Computed values

bare m-HfO2(-111) surface, N atom (bonded to 2 C and Hf) of intact adsorbed HfCp(NMe2)3, coverage 0.76 per nm² by HSE06 ΔSCF on r2SCAN+rVV10 geometries (remark: not checked against measurements) => core-level N 1s binding-energy shift relative to N bonded to 2 C and Hf in gaseous HfCp(NMe2)3, a mean over 3 such atoms -0.42 eV
bare rutile TiO2(110), N atom (in H3N2; bonded to 2 H and N, and to Ti of the surface) of the adsorbed product of the step N2H4 → NHNH2* + H* (N2H4 dissociates at a bond to H), coverage 0.87 per nm² by r2SCAN ΔSCF on r2SCAN+rVV10 geometries (remark: not checked against measurements; the product may have lower forms) => N 1s core-level shift with respect to N bound to 2 H and another N in gaseous N2H4 0.44 eV, initial-state contribution to the N 1s core-level shift relative to N bonded to 2 H and N in gas-phase N2H4 2.90 eV, relaxation contribution to the N 1s chemical shift, referenced to nitrogen bonded to 2 H and one N in the free N2H4 molecule -2.46 eV
(111) surface of TiN with a full NH overlayer where the next nitrogen layer would lie, N atom (bonded to N and 3 Ti of the surface) of adsorbed atomic N, coverage 1.08 per nm² by RPBE ΔSCF on r2SCAN+rVV10 geometries (remark: not checked against measurements; an idealized termination; a bond of the surface opens) => N 1s BE shift from N with 3 bonded H neighbors in NH3 vapor (WF of the adsorbate-free surface added) -5.68 eV
hydroxylated α-Al2O3(0001) surface with 5.1 terminal and 5.1 bridging OH groups per nm², N atom (in C2H8N, which has no bond to the surface; bonded to 2 H and 2 C; donating 2 H bonds to O) of reacted HNMe2 (turned into C2H8N (with H from the slab, with no bond to the surface)), coverage 0.73 per nm² by HSE06 ΔSCF on r2SCAN+rVV10 geometries (remark: not checked against measurements; other products may be lower) => N 1s core-level shift with respect to N with H and 2 C neighbors in free HNMe2 2.75 eV